At the optB88-vdW//rev-vdW-DF2 level, HCOOH adsorbed on Mo(110) precovered with 1.7 C6H6 per nm² (1.75 nm² cell) (remark: the same calculation in rev-vdW-DF2 missed its lab check on clean surfaces; the clean surface's cell may differ in width) shows a change in adsorbate binding energy from the clean surface (positive = weakened, negative = strengthened) of 0.00 eV.

At the RPBE//rev-vdW-DF2 level, H2 adsorbed on (110)-oriented, Al/Rh-terminated RhAl after prior adsorption of 6.9 Cl atoms per nm² (1.01 nm² cell) (remark: the same calculation in rev-vdW-DF2 missed its lab check on clean surfaces; it may split as it lands) shows a change in adsorbate binding energy from the clean surface (positive = weakened, negative = strengthened) of 0.16 eV.

According to r²SCAN+rVV10//rev-vdW-DF2, Si2Cl6 adsorbed on Si-terminated Mo3Si(110) precovered with 5.9 Br per nm² (1.35 nm² cell) (remark: the same calculation in rev-vdW-DF2 missed its lab check on clean surfaces; it binds differently on the clean surface) has a change in adsorbate binding energy from the clean surface (positive = weakened, negative = strengthened) of 0.24 eV.

At the rev-vdW-DF2 level, Ru(PhEt) adsorbed on Ru(10-15) precovered with 13.3 O per nm² (1.35 nm² cell, PhEt: ethylbenzene) (remark: this method missed its lab check on clean surfaces; an adsorbate's ring lies on the surface, and has nearly left its metal; the search may have missed a lower arrangement of the layer; it binds differently on the clean surface) shows a change in adsorbate binding energy from the clean surface (positive = weakened, negative = strengthened) of 1.60 eV.

According to rev-vdW-DF2, H(ads) on Ir(111) precovered with C5H5 at 2.5 groups/nm² (1.61 nm² cell) (remark: this method missed its lab check on clean surfaces; the clean surface's cell may differ in width) has a change in adsorbate binding energy from the clean surface (positive = weakened, negative = strengthened) of 0.04 eV.

At the RPBE//rev-vdW-DF2 level, the Mo(CO)6 adsorbate on a tetragonal MoSi2(112) slab with Si termination and a pre-existing Cl adlayer of 6.1 atoms nm⁻² (1.65 nm² cell) (remark: the same calculation in rev-vdW-DF2 missed its lab check on clean surfaces; the surface itself rearranges; an adsorbed state may be short-lived; the search may have missed a lower arrangement of the layer; may include a further rebuilding of the surface; it binds differently on the clean surface) shows a change in adsorbate binding energy from the clean surface (positive = weakened, negative = strengthened) of -0.69 eV.

At the rev-vdW-DF2 level, TiBr4 adsorbed on Al-terminated Al3Ti(110) precovered with 7.1 Br per nm² (1.4 nm² cell) (remark: this method missed its lab check on clean surfaces; the surface itself rearranges; the program warned about an electronic state; the layer has a lower arrangement that the search missed; may include a further rebuilding of the surface; it binds differently on the clean surface) shows a change in adsorbate binding energy from the clean surface (positive = weakened, negative = strengthened) of 1.86 eV.

At the r²SCAN+rVV10//rev-vdW-DF2 level, N2H4 adsorbed on the (111) face of rhodium already covered with 1.9 cyclopentadienyl ligands per square nanometer (1.57 nm² cell) (remark: the same calculation in rev-vdW-DF2 missed its lab check on clean surfaces; the slab's lower magnetic state isn't used; the clean surface's cell may differ in width) shows a change in adsorbate binding energy from the clean surface (positive = weakened, negative = strengthened) of 0.40 eV.

According to r²SCAN+rVV10//rev-vdW-DF2, Co(iPr-amd)2 adsorbed on Co/Si-terminated CoSi(100) precovered with 14.1 Si per nm² (1.56 nm² cell, iPr-amd: N,N'-diisopropylacetamidinate) (remark: the same calculation in rev-vdW-DF2 missed its lab check on clean surfaces; the energy of spin polarization is rev-vdW-DF2's; close to its periodic image, so may depend on the cell's size; the clean surface was searched harder than the layer; the slab's lower magnetic state isn't used; may be bound too weakly, as this method favours another spin; it binds differently on the clean surface) has a change in adsorbate binding energy from the clean surface (positive = weakened, negative = strengthened) of 2.31 eV.

According to RPBE//rev-vdW-DF2, the SiH3CH3 adsorbate on the Si termination of TiSi2(111) (C54 structure) with an existing chlorine adlayer of 10.3 atoms nm⁻² (1.36 nm² cell) (remark: the same calculation in rev-vdW-DF2 missed its lab check on clean surfaces; the surface itself rearranges; the layer rearranges into a lower form than its reference; may include a further rebuilding of the surface; it binds differently on the clean surface) has a change in adsorbate binding energy from the clean surface (positive = weakened, negative = strengthened) of -0.03 eV.

According to r²SCAN+rVV10//rev-vdW-DF2, Co(CO)3(NO) adsorbed on Si-terminated CoSi2(111) precovered with 5.4 Co per nm² (1.12 nm² cell) (remark: the same calculation in rev-vdW-DF2 missed its lab check on clean surfaces; may include the slab's own magnetism; an adsorbed state may be short-lived; it may split as it lands; it binds differently on the clean surface) has a change in adsorbate binding energy from the clean surface (positive = weakened, negative = strengthened) of -2.49 eV.

According to rev-vdW-DF2, WOCl4 adsorbed on the silicon-terminated (112) face of tetragonal WSi2 already carrying 14.5 silicon adatoms per square nanometer (1.24 nm² cell) (remark: this method missed its lab check on clean surfaces; the surface itself rearranges; the layer rearranges into a lower form than its reference; an adsorbed state may be short-lived; the search may have missed a lower arrangement of the layer; the clean surface was searched harder than the layer) has a change in adsorbate binding energy from the clean surface (positive = weakened, negative = strengthened) of 0.39 eV.

According to optB88-vdW//rev-vdW-DF2, Si2H6 on Ni/Si-terminated NiSi(111) with 1.9 dmap nm⁻² preadsorbed (1.54 nm² cell, dmap: 1-dimethylamino-2-propoxide) (remark: the same calculation in rev-vdW-DF2 missed its lab check on clean surfaces; an adsorbed state may be short-lived; the layer has a lower arrangement that the search missed; the clean surface's cell may differ in width) has a change in adsorbate binding energy from the clean surface (positive = weakened, negative = strengthened) of -0.09 eV.

According to RPBE//rev-vdW-DF2, AlH(CH3) adsorbed on Al/Sc-terminated Al3Sc(111) precovered with 2.5 Me-amd per nm² (2.03 nm² cell, Me-amd: N,N'-dimethylacetamidinate) (remark: the same calculation in rev-vdW-DF2 missed its lab check on clean surfaces; an adsorbed state may be short-lived; the clean surface's cell may differ in width) has a change in adsorbate binding energy from the clean surface (positive = weakened, negative = strengthened) of 0.50 eV.

At the r²SCAN+rVV10//rev-vdW-DF2 level, AlH3(N(CH3)3) adsorbed on Al/Ni-terminated NiAl(110) precovered with 0.6 iPr-amd per nm² (1.64 nm² cell, iPr-amd: N,N'-diisopropylacetamidinate) (remark: the same calculation in rev-vdW-DF2 missed its lab check on clean surfaces; the clean surface's cell may differ in width) shows a change in adsorbate binding energy from the clean surface (positive = weakened, negative = strengthened) of 0.08 eV.

According to RPBE//rev-vdW-DF2, AlH(CH3) adsorbed on Al-terminated RuAl(100) precovered with 2.5 Me-amd per nm² (1.61 nm² cell, Me-amd: N,N'-dimethylacetamidinate) (remark: the same calculation in rev-vdW-DF2 missed its lab check on clean surfaces; the clean surface's cell may differ in width) has a change in adsorbate binding energy from the clean surface (positive = weakened, negative = strengthened) of 0.50 eV.